DFT results

gas-phase dipolar dissociation e⁻ + SiCl2(C2H4) → SiCl2⁻ + C2H4⁺ + e⁻ | ωB97M-V//ωB97X-D3(BJ) (remark: not checked against measurements) | thermochemical threshold energy at 0 K: 10.05 eV
the gas-phase dissociative ionization e⁻ + Rh(OH) → Rh⁺ + OH + 2 e⁻ | r2SCAN-D4//ωB97X-D3(BJ) (remark: not checked against measurements; an atom's spin-orbit lowering may be too small) | thermochemical threshold energy at 0 K: 10.76 eV
the gas-phase dissociative electron attachment e⁻ + SiF2(SMe) → SiF(SMe)⁻ + F | ωB97M-V//ωB97X-D3(BJ) (remark: not checked against measurements) | thermochemical threshold energy at 0 K: 4.02 eV
dissociation of an isolated SbF4 molecule into SbF3 and F⁻ upon capture of a free electron | ωB97M-V//ωB97X-D3(BJ) (remark: not checked against measurements) | thermochemical threshold energy at 0 K: -1.70 eV
the gas-phase dissociative ionization e⁻ + CoCp(N2) → CoCp⁺ + N2 + 2 e⁻ | r2SCAN-D4//ωB97X-D3(BJ) (remark: not checked against measurements) | thermochemical threshold energy at 0 K: 8.31 eV
gas-phase dissociative ionization e⁻ + WOCl4(NCMe) → WCl4(NCMe) + O⁺ + 2 e⁻, NCMe: acetonitrile | ωB97M-V//ωB97X-D3(BJ) (remark: not checked against measurements) | thermochemical threshold energy at 0 K: 19.30 eV
reaction WHCl5(g) + e⁻ → WCl5⁻(g) + H(g) | ωB97M-V//ωB97X-D3(BJ) (remark: not checked against measurements; far from the other functionals) | thermochemical threshold energy at 0 K: -2.34 eV
the gas-phase dissociative ionization e⁻ + Mo(NH3) → Mo + NH3⁺ + 2 e⁻ | ωB97M-V//ωB97X-D3(BJ) (remark: not checked against measurements; a ground state's spin is unsure) | thermochemical threshold energy at 0 K: 10.32 eV
the gas-phase dissociative ionization e⁻ + PtF4 → PtF3 + F⁺ + 2 e⁻ | r2SCAN-D4//ωB97X-D3(BJ) (remark: not checked against measurements) | thermochemical threshold energy at 0 K: 21.09 eV
the gas-phase dissociative electron attachment e⁻ + MoOF → MoF⁻ + O | ωB97M-V//ωB97X-D3(BJ) (remark: not checked against measurements; a ground state's spin is unsure) | thermochemical threshold energy at 0 K: 5.44 eV
dissociation of an isolated GaH3(C2H4) molecule into GaH2(C2H4) and H⁻ upon capture of a free electron | B2GP-PLYP-D3(BJ)//ωB97X-D3(BJ) (remark: not checked against measurements) | thermochemical threshold energy at 0 K: 2.40 eV
gas-phase dissociative electron attachment e⁻ + C6H6 → Ph⁻ + H, parent molecule: benzene | B2GP-PLYP-D3(BJ)//ωB97X-D3(BJ) (remark: not checked against measurements) | thermochemical threshold energy at 0 K: 3.71 eV
gas-phase dissociative electron attachment e⁻ + Ga(iPr) → Ga⁻ + iPr | ωB97M-V//ωB97X-D3(BJ) (remark: not checked against measurements; an atom's spin-orbit lowering may be too small) | thermochemical threshold energy at 0 K: 2.03 eV
gas-phase electron-impact dissociative ionization GeFI2 + e⁻ → F⁺ + GeI2 + 2e⁻ | ωB97M-V//ωB97X-D3(BJ) (remark: not checked against measurements) | thermochemical threshold energy at 0 K: 20.86 eV
reaction MgCl(SH)(g) + e⁻ → Mg(SH)⁻(g) + Cl(g) | B2GP-PLYP-D3(BJ)//ωB97X-D3(BJ) (remark: not checked against measurements) | thermochemical threshold energy at 0 K: 3.35 eV
gas-phase ion-pair formation e⁻ + Se(SiMe3)2 → Se(SiMe3)⁻ + SiMe3⁺ + e⁻ | B2GP-PLYP-D3(BJ)//ωB97X-D3(BJ) (remark: not checked against measurements) | thermochemical threshold energy at 0 K: 7.34 eV
reaction SiOBr2(g) + e⁻ → SiOBr⁻(g) + Br(g) | PBE0-D3(BJ)//ωB97X-D3(BJ) (remark: not checked against measurements) | thermochemical threshold energy at 0 K: 0.39 eV
dissociation of an isolated AlH2F molecule into AlH2 and F⁻ upon capture of a free electron | PBE0-D3(BJ)//ωB97X-D3(BJ) (remark: not checked against measurements) | thermochemical threshold energy at 0 K: 3.30 eV
gas-phase electron-impact dissociative ionization C2H5I + e⁻ → I⁺ + C2H5 + 2e⁻, parent molecule: iodoethane | PBE0-D3(BJ)//ωB97X-D3(BJ) | thermochemical threshold energy at 0 K: 12.69 eV
electron-induced dipolar dissociation of gaseous BClBr2 into Cl⁻ and BBr2⁺ | r2SCAN-D4//ωB97X-D3(BJ) (remark: not checked against measurements) | thermochemical threshold energy at 0 K: 8.57 eV
gas-phase electron-impact dissociative ionization TaOCl2 + e⁻ → Cl⁺ + TaOCl + 2e⁻ | ωB97M-V//ωB97X-D3(BJ) (remark: not checked against measurements; a ground state's spin is unsure; spin-contaminated; lacks the spin-orbit correction) | thermochemical threshold energy at 0 K: 18.30 eV
the gas-phase dissociative ionization e⁻ + SiHClBr → SiClBr + H⁺ + 2 e⁻ | PBE0-D3(BJ)//ωB97X-D3(BJ) (remark: not checked against measurements) | thermochemical threshold energy at 0 K: 15.71 eV
electron-induced dipolar dissociation of gaseous NbF3 into F⁻ and NbF2⁺ | PBE0-D3(BJ)//ωB97X-D3(BJ) (remark: not checked against measurements; a ground state's spin is unsure) | thermochemical threshold energy at 0 K: 10.47 eV
the gas-phase dissociative electron attachment e⁻ + V(O)H → VH + O⁻ | CCSD(T)//ωB97X-D3(BJ) (remark: not checked against measurements; some of this molecule's thresholds have a large triples correction) | thermochemical threshold energy at 0 K: 5.26 eV